First-principles data

1. a-SiO₂ with a surface OH coverage of 4.1 per nm², reaction O-H* + Mo(MeCp)(CO)2(NO) → O-Mo(CO)2(NO)* + MeCpH (Mo(MeCp)(CO)2(NO) = dicarbonyl(methylcyclopentadienyl)(nitrosyl)molybdenum) at a full inhibitor layer of bis(dimethylamino)dimethylsilane (bound by SiMe2(NMe2)2 + H* → SiC4H12N* + C2H7N; 2.1 per nm²), 10 Pa gas pressure, 1.45 nm² cell: transition-state theory on optB88-vdW//r²SCAN+rVV10 (remark: not checked against measurements; from a constrained structure, not a true saddle; one patch of a glass that a learned potential made; the slab has a lower form; with estimated vibrations) log10 of the net rate per site in s⁻¹, ignoring competing reactions (150 °C) -11.5, log10 of the net rate per site in s⁻¹, ignoring competing reactions (250 °C) -9.5, log10 of the net rate per site in s⁻¹, ignoring competing reactions (350 °C) -8.2
2. pristine TiN(100), inhibitor layer of benzaldehyde (bound by benzaldehyde → benzaldehyde*), 1.78 nm² surface unit cell, packing density 0.6 molecules/nm²: r²SCAN+rVV10 fraction of the surface covered by the molecules' van der Waals spheres 0.23, diameter of the widest opening 10.5 Å, mean height of the molecules' top atoms above the surface 3.4 Å
3. β-Si₃N₄(0001) with mixed OH/NH termination (6.0 and 6.0 groups per nm², respectively), reaction O-H* + Ru(C6H6)(chd) → O-Ru(chd)(C6H6·H)* (Ru(C6H6)(chd) = (benzene)(1,3-cyclohexadiene)ruthenium), supercell area of 1.50 nm²: optB88-vdW//r²SCAN+rVV10 (remark: not checked against measurements; the slab has a lower form) reaction energy (from the separated reactants to the adsorbed products) 0.06 eV
4. amorphous Ta2O5 with 4.7 OH per nm², reaction O-H* + SiMe3(NMe2) → O-SiMe3* + HNMe2 (SiMe3(NMe2) = (dimethylamino)trimethylsilane), 1.27 nm² cell, gas at 10 Pa: transition-state theory on r²SCAN+rVV10 (remark: this method missed its lab check on sticking probabilities; a lower path may exist; one patch of a glass that a learned potential made; the slab has a lower form) log10 of the prefactor of the reaction from the adsorbed state in s⁻¹ (250 °C) 12.8, log10 of the rate constant of the reaction from the adsorbed state in s⁻¹ (250 °C) 7.0, log10 of the reverse rate constant in s⁻¹ (250 °C) 1.7, log10 of the reaction probability per collision (250 °C) -1.5
5. amorphous TiO2 with 4.1 OH per nm², carrying the product of O-H* + Ru(acac)3 → O-Ru(acac)2* + Hacac, reaction Ru(acac)2* + H2 → RuH(acac)* + Hacac, supercell area of 1.46 nm²: rev-vdW-DF2//r²SCAN+rVV10 (remark: not checked against measurements; one patch of a glass that a learned potential made; the precursor's own reaction is doubtful; the saddle covers only part of the step) activation barrier (from the adsorbed state) 1.51 eV, transition-state energy (relative to the separated reactants) 1.42 eV
6. bare Co(0001), reaction CoCp(CO)2 → Co(C5H5)(CO)* + CO* (CoCp(CO)2 = dicarbonyl(cyclopentadienyl)cobalt) at a full inhibitor layer of acetylacetone (enol) (bound by Hacac → C5H7O2* + ½ H2; 2.7 per nm²), 1.47 nm² cell, gas at 10 Pa: transition-state theory on rev-vdW-DF2//r²SCAN+rVV10 (remark: not checked against measurements; from a constrained structure, not a true saddle; the inhibitors move aside, over an unknown barrier; the top may be a constrained point on the way into the layer; with estimated vibrations) Arrhenius activation energy of the reaction from the adsorbed state (250 °C) 1.47 eV, log10 of the rate constant of the reaction from the adsorbed state in s⁻¹ (250 °C) -2.5, log10 of the reverse rate constant in s⁻¹ (250 °C) -7.6, log10 of the reaction probability per collision (250 °C) -16.2
7. clean (110) surface of molybdenum, MoO2Cl2 adsorbed on a full inhibitor layer of pinacolborane (bound by HBpin → BC6H12O2* + ½ H2; 2.6 per nm²), supercell area of 1.54 nm²: r²SCAN+rVV10 (remark: the adsorbed precursor is ionized, so this holds only at about one per cell) shortest distance from the molecule's O to an inhibitor's H 2.40 Å, height of the precursor's Mo above the undisturbed layer's top heavy atom 1.6 Å, net Bader charge of the adsorbed molecule -0.62 e
8. a-HfO₂ with a surface OH coverage of 6.7 per nm², reaction O-H* + HfCl4 → O-HfCl3* + HCl at a full inhibitor layer of butyltrihydroxysilane (bound by Si(nBu)(OH)3 + OH* → SiC4H11O3* + H2O; 4.2 per nm²), less one molecule per cell,, 10 Pa gas pressure, 1.19 nm² cell: transition-state theory on ωB97M-V//r²SCAN+rVV10 (remark: not checked against measurements; from a constrained structure, not a true saddle; one patch of a glass that a learned potential made; the reference layer relaxed to a lower form; with estimated vibrations) Arrhenius activation energy of the reaction from the adsorbed state (250 °C) 0.96 eV, log10 of the rate constant of the reaction from the adsorbed state in s⁻¹ (250 °C) 3.0, log10 of the reaction probability per collision (250 °C) 0.0
9. θ-TaN(0001) (full NH layer at the lattice positions of the next N), reaction N-H* + MoF6 → N-MoF5* + HF, 10 Pa gas pressure, 0.89 nm² cell: transition-state theory on rev-vdW-DF2//r²SCAN+rVV10 (remark: this method missed its lab check on sticking probabilities; includes a rearrangement of the surface; its electronic state is in doubt) log10 of the net rate per site in s⁻¹, ignoring competing reactions (150 °C) -3.1, log10 of the net rate per site in s⁻¹, ignoring competing reactions (250 °C) -2.7, log10 of the net rate per site in s⁻¹, ignoring competing reactions (350 °C) -2.4, log10 of the net rate per site in s⁻¹, ignoring competing reactions (450 °C) -2.2
10. Si(100)-(2×1), with one Cl on each dimer atom, reaction RuO4 → RuO3* + O* (opening one of the surface's Si-Si bonds, with one of its O inserted into a bond of the surface), 1.18 nm² cell, gas at 10 Pa: transition-state theory on HSE06-D3(BJ)//r²SCAN+rVV10 (remark: r2SCAN+rVV10 missed its lab check on sticking probabilities; a higher saddle may lie on the way; a lower, reacted state exists; a structure isn't fully relaxed; other bonds change too; the product isn't quite the equation's) log10 of the net rate per site in s⁻¹, ignoring competing reactions (150 °C) 4.3, log10 of the net rate per site in s⁻¹, ignoring competing reactions (250 °C) 4.3, log10 of the net rate per site in s⁻¹, ignoring competing reactions (350 °C) 4.2, log10 of the net rate per site in s⁻¹, ignoring competing reactions (450 °C) 4.2
11. hydroxylated monoclinic ZrO₂(1̄11) facet bearing 4.5 bridging OH groups per square nanometer, reaction C2H5O* + H2O → EtOH + OH* at a full inhibitor layer of ethanol (bound by EtOH + OH* → C2H5O* + H2O; 4.5 per nm²), 10 Pa gas pressure, 1.33 nm² cell: transition-state theory on HSE06-D3(BJ)//r²SCAN+rVV10 (remark: r2SCAN+rVV10 missed its lab check on layers' densities and losses; a lower path may exist; other bonds change too) log10 of the net rate per site in s⁻¹, ignoring competing reactions (150 °C) 0.7, log10 of the net rate per site in s⁻¹, ignoring competing reactions (250 °C) 2.4, log10 of the net rate per site in s⁻¹, ignoring competing reactions (350 °C) 2.8, log10 of the net rate per site in s⁻¹, ignoring competing reactions (450 °C) 2.8
12. clean (111) surface of copper, reaction Mo(C6H6)2 → C12H11Mo* + H* (by C-H scission), supercell area of 0.88 nm²: RPBE//r²SCAN+rVV10 (remark: not checked against measurements; a structure isn't fully relaxed) reaction energy (from the separated reactants to the adsorbed products, with the surface annealed) 1.47 eV